Simulation summary

r²SCAN run on B diffusion along the Σ5 (001) twist grain boundary in bcc Mo (remark: this method missed its lab check) finished: ΔE for moving the solute from its most stable bulk Mo site to the segregation site (negative = downhill) = -3.45 eV
HSE06 run on cubic diamond (C), hydrogen at an interstitial site complexed with substitutional silicon, overall spin moment 1 μB when the defect charge is 0, 0 μB when it is -1, metastable arrangement when it is -1 (remark: the pair isn't bound at some charges) finished: offset ΔQ of the potential energy curve minima for charge states 0 and -1 = 0.36 amu^½ Å, maximum ionic displacement between the 0 and -1 charge states = 0.04 Å
TASK run on V_Si near the interface of SiO₂ on strain-relaxed Si₀.₇₅Ge₀.₂₅(001), 1.2 Å into the Si0.75Ge0.25 from interface 1, at a site bonded to 1 Ge + 1 O + 2 Si (remark: one site in one model; includes a wider rearrangement of the stack; its rebonding leaves an atom further out short of a bond; not converged with the cell's size; the same calculation in HSE06 missed its lab check) finished: defect effective U parameter centered on charge state -1 = 0.43 eV
r²SCAN+rVV10 run on isolated slab with 12 metal-atom layers built from bulk ferroelectric Pca21 HfO₂ in the (011) orientation, polar axis [001], no adsorbates (remark: this method missed its lab check; it may have no barrier to the lower form; only metastable) finished: expansion (+) or contraction (−) of the 7–8 cation layer spacing relative to bulk (numbering starts at the face the polarization points toward) = -1.1 %
ωB97M-V//ωB97X-D3(BJ) run on the gas-phase dissociation SbCl2(NEtMe) → SbCl2 + NEtMe (remark: not checked against measurements) finished: D_0 = 2.35 eV
harmonic transition-state theory on RPBE//rev-vdW-DF2 run on SiCl₄* ⟶ SiCl₃* + Cl* on a 5.1 nm⁻² F-precovered, Si-terminated IrSi(011) surface (b < a < c), periodic surface cell of 1.57 square nanometres (remark: the barrier may be too high, as the path starts above the reactants' lowest state; the surface itself rearranges; the layer rearranges into a higher form than its reference, and a lower one may exist; may be too fast, as any rise to the separated fragments isn't counted; the reactant is unbound in this method, so this means little) finished: base-10 logarithm of the forward reaction rate constant in s⁻¹ at 200 °C = -14.8, base-10 logarithm of the forward reaction rate constant in s⁻¹ at 300 °C = -10.1, base-10 logarithm of the forward reaction rate constant in s⁻¹ at 400 °C = -6.8
PBEsol run on W [Im3̄m, #229], (3 0 1) facet, unreconstructed (100) vicinal (remark: not checked against measurements) finished: γ_surf = 4.12 J/m² [lab value: W (Im-3m): mean surface energy = 2.9 J/m²]
HSE06 run on Si2CN4 [Aea2], vanadium (V, which isn't a vacancy) on C's site finished: closest vanadium–nitrogen distance, charge state -2 = 1.72 Å, distance of the V atom from the lattice site, charge -2 = 1.17 Å, closest vanadium–nitrogen distance, charge state -3 = 1.68 Å, distance of the V atom from the lattice site, charge -3 = 1.27 Å, closest vanadium–nitrogen distance, charge state -4 = 1.73 Å, distance of the V atom from the lattice site, charge -4 = 1.21 Å